Calculations on MgPd2Pt5 in I4/mmm with DFT-r2SCAN yield an ε1 at 633 nm of -19 and a dielectric loss factor ε″ at 633 nm wavelength of 29.